GGA-PBE run on LaYRu4Sb4 (C2/m) finished: average Sb-site bond length (5 nearest neighbors) = 2.644 Å
GGA-PBEsol run on monoclinic Sn2GeSb (Cm) finished: average Sb-site bond length (5 nearest neighbors) = 3.004 Å
r2SCAN meta-GGA run on Ni3Sn2Sb2 (C2/m) finished: average Sb-site bond length (5 nearest neighbors) = 2.613 Å